| compound | space group | case | method | result |
|---|---|---|---|---|
| PtRu | R-3m, no. 166 | - | SevenNet-l3i5 (machine-learned potential) | elastic constant C44 66.48 GPa; Poisson's ratio (Hill average) 0.386; longitudinal speed of sound in a polycrystal 4.753 km/s; transverse speed of sound in a polycrystal 2.046 km/s; elastic Debye temperature 280.3 K |
| Sc2CuAgO4 | P-6m2 | - | PBEsol | shear modulus (Hill average) 42.85 GPa; Young's modulus (Hill average) 116.8 GPa; elastic constant C11 213.2 GPa; elastic constant C12 69.80 GPa; elastic constant C13 98.85 GPa |
| C<sub>5</sub>Si<sub>2</sub>Ta<sub>2</sub>Ti | P3m1, no. 156 | at 10 GPa | PBEsol | density of states within about 0.2 eV of the Fermi level 0.381 states/eV per atom |
| SrCuO2 | Cmcm | -3.6% uniaxial strain along [001], other dimensions held | HSE06 | density of states within about 0.2 eV of the Fermi level 0.105 states/eV per atom |